DFT results

Ni7Zn3 in C2/m, spins ferromagnetic | PBEsol | net moment: 0.16 μB/atom
FeCu₂Ga in Fm-3m, at a pressure of 6 GPa | BLYP | net moment: 0.70 μB/atom
CsOsF6 in R-3m, +1% uniaxial strain along [1-100], other dimensions held | AM05 | net moment: 0.38 μB/atom
BaVO2H in P4/mmm | LDA | net moment: 0.10 μB/atom
V₄ZrS₁₀ in P-3m1, -3% biaxial strain in (0001), no Poisson relaxation | rev-vdW-DF2 | net moment: 0.04 μB/atom
W2Fe3Si in P63/mmc, spins up-up-down | WC | net moment: 0.14 μB/atom
PuGe₂ in C2/c, +1.5% strain applied along the [001] axis | HSE06 | net moment: 0.00 μB/atom
HfZrVS₆ in P312 | LDA | net moment: 0.11 μB/atom
Fe₃As in Pm-3n | SOGGA | net moment: 1.66 μB/atom
hexagonal plutonium sesquioxide, +3.6% uniaxial deformation along [11-20], cell otherwise fixed | HSE06 | net moment: 2.00 μB/atom
Ti₃AuIn₂ in P4/mmm, lattice parameters set to Sc₃AuIn₂ values | r2SCAN | net moment: 0.72 μB/atom
TiMoReSe₆ in P3m1 | r2SCAN+rVV10 | net moment: 0.08 μB/atom
TaVO₄ in Pmc2₁ | r2SCAN | net moment: 0.33 μB/atom
Cu₃CoPtNi in P4mm | LDA | net moment: 0.35 μB/atom
Mn₂GeBr₆ in C2/m | optB88-vdW+U | net moment: 1.11 μB/atom
Ti₃MnFe₂ in P4/mmm | optB88-vdW (remark: doubtful) | net moment: 0.04 μB/atom